Computed values

Rh(acac)(CO)2* → Rh(acac)(CO)* + CO* on the Rh(100) surface, acac: acetylacetonate
functional: optB88-vdW//rev-vdW-DF2
remark: this method puts whole depositions too far uphill
energy of reaction with all species adsorbed separately: -0.08 eV

reaction Ni(Me-amd)2* + H* → Ni(Me-amd)* + HMe-amd* on Ni/Si-terminated NiSi(010) (axes b < a < c), HMe-amd: N,N'-dimethylacetamidine, Me-amd: N,N'-dimethylacetamidinate
functional: rev-vdW-DF2
remark: this method puts whole depositions too far uphill; the surface itself rearranges
energy of reaction with all species adsorbed separately: -0.80 eV